Compound & Space group & System & Method & Remark & Result \\
\hline
α-Al2O3 & R-3c & C on Al's site next to Cl on O's site, charge +1, spin 1/2, about C1 symmetry, nucleus: O with 1 C at 1.41 Å and 3 Al at 1.90 to 2.17 Å, 1.41 Å from the atom with the most spin & HSE06 & - & ¹⁷O Fermi contact term -31.3 MHz; electron–nuclear dipolar coupling constant T for ¹⁷O (A∥ = A_iso + 2T) -11.5 MHz; ¹⁷O nuclear quadrupole coupling e²Qq/h -7.88 MHz; asymmetry parameter η 0.38; integrated spin magnetization in the atom's Voronoi volume 0.058 electrons; integrated s spin density inside the atomic PAW sphere 0.003 electrons \\
baddeleyite-type hafnium dioxide & - & indium on the hafnium site adjacent to nitrogen on the oxygen site, charge -1, spin 1/2, on the O site with 3 Hf at a mean 2.08 Å, about C1 symmetry, nucleus: O with 3 Hf at 2.04 to 2.15 Å, 2.77 Å from the atom with the most spin & r2SCAN on HSE06 geometries & this charge is never the stable one; in a test radical the isotropic part was over 25% off the all-electron value & ¹⁷O Fermi contact term -15.2 MHz; electron–nuclear dipolar coupling constant T for ¹⁷O (A∥ = A_iso + 2T) -6.44 MHz \\
baddeleyite (zirconium oxide) & - & osmium on the zirconium site, charge -3, spin 1/2, about C1 symmetry, nucleus: O with 1 Os at 1.97 Å and 2 Zr at 2.00 to 2.12 Å, 1.97 Å from the atom with the most spin & HSE06 & this charge is never the stable one & ¹⁷O Fermi contact term -2.52 MHz; electron–nuclear dipolar coupling constant T for ¹⁷O (A∥ = A_iso + 2T) -10.0 MHz; ¹⁷O nuclear quadrupole coupling e²Qq/h -2.30 MHz; asymmetry parameter η 0.50; integrated spin magnetization in the atom's Voronoi volume 0.071 electrons; integrated s spin density inside the atomic PAW sphere 0.001 electrons \\